Computed values

Q: What does r2SCAN with spin–orbit coupling give for AgCuHgS4Si (space group I-4) (remark: The undoped crystal's own electrons and holes change the coefficient by 10 μV/K or more up to 10¹⁸ per cm³ at 600 K and up to 10¹⁹ at 900 K, and the second set's often at heavier doping and lower temperature too. Those values, of which some even have their sign reversed, hang on the gap, and on giving electrons and holes the same relaxation time. r2SCAN usually makes a gap too narrow. HSE06 gives these bands a gap of 1.45 eV)?
A: The thermoelectric power of the undoped crystal parallel to the a axis at 600 K is -376 uV/K, the thermoelectric power of the undoped crystal parallel to the a axis at 900 K is -272 uV/K, the intrinsic Seebeck coefficient along the c axis at 600 K is -360 uV/K and the intrinsic Seebeck coefficient along the c axis at 900 K is -227 uV/K.

Q: What does HSE06 with spin–orbit coupling give for orthorhombic BaSi2?
A: The 600 K thermoelectric power (TEP) without doping is 53 uV/K and the 900 K thermoelectric power (TEP) without doping is -67 uV/K.

Task: estimate the r2SCAN with spin–orbit coupling result for stannite Ag2CdS4Sn (remark: The undoped crystal's own electrons and holes change the coefficient by 10 μV/K or more up to 10¹⁸ per cm³ at 600 K and up to 10¹⁹ at 900 K, and the second set's often at heavier doping and lower temperature too. Those values, of which some even have their sign reversed, hang on the gap, and on giving electrons and holes the same relaxation time. r2SCAN usually makes a gap too narrow. HSE06 gives these bands a gap of 1.31 eV).
Answer: 600 K thermoelectric power (TEP) without doping -383 uV/K and 900 K thermoelectric power (TEP) without doping -254 uV/K

Task: estimate the HSE06 with spin–orbit coupling result for Ga4Sb2SnTe (space group I-42m).
Answer: 600 K thermoelectric power (TEP) without doping -376 uV/K and 900 K thermoelectric power (TEP) without doping -268 uV/K

Task: estimate the HSE06 with spin–orbit coupling result for Bi2SSr4 (space group Cmce).
Answer: intrinsic Seebeck coefficient along the c axis at 300 K -901 uV/K, intrinsic Seebeck coefficient along the c axis at 600 K -479 uV/K and intrinsic Seebeck coefficient along the c axis at 900 K -342 uV/K

Task: estimate the r2SCAN with spin–orbit coupling result for TlSe-type In0.5Ga0.5Se (space group I4/mcm) (remark: The undoped crystal's own electrons and holes change the coefficient by 10 μV/K or more up to 10²⁰ per cm³ at 300 K, up to 10²⁰ at 600 K and up to 10²⁰ at 900 K, and the second set's often at heavier doping and lower temperature too. Those values hang on the overlap, and on giving electrons and holes the same relaxation time. r2SCAN can close a real gap. HSE06 gives these bands a gap of 0.10 eV).
Answer: thermoelectric power of the undoped crystal parallel to the a axis at 300 K 87 uV/K, thermoelectric power of the undoped crystal parallel to the a axis at 600 K 91 uV/K, thermoelectric power of the undoped crystal parallel to the a axis at 900 K 85 uV/K, intrinsic Seebeck coefficient along the c axis at 300 K -106 uV/K, intrinsic Seebeck coefficient along the c axis at 600 K -138 uV/K and intrinsic Seebeck coefficient along the c axis at 900 K -152 uV/K

Task: estimate the r2SCAN with spin–orbit coupling result for SrAg2GeSeS3 (space group P1) (remark: The undoped crystal's own electrons and holes change the coefficient by 10 μV/K or more up to 10¹⁸ per cm³ at 900 K, and the second set's often at heavier doping and lower temperature too. Those values hang on the gap, and on giving electrons and holes the same relaxation time. r2SCAN usually makes a gap too narrow. HSE06 gives these bands a gap of 1.25 eV).
Answer: Seebeck coefficient S of the undoped material in its most conductive direction at 600 K -165 uV/K, Seebeck coefficient S of the undoped material in its most conductive direction at 900 K -92 uV/K, zero-doping Seebeck coefficient at 600 K in the second most conductive principal direction -62 uV/K, zero-doping Seebeck coefficient at 900 K in the second most conductive principal direction -12 uV/K, thermoelectric power of the undoped crystal along its least conducting principal axis at 600 K -259 uV/K and thermoelectric power of the undoped crystal along its least conducting principal axis at 900 K -197 uV/K

Task: estimate the HSE06 with spin–orbit coupling result for PTa (space group I41md).
Answer: 300 K thermoelectric power (TEP) without doping -1 uV/K, 600 K thermoelectric power (TEP) without doping -11 uV/K and 900 K thermoelectric power (TEP) without doping -19 uV/K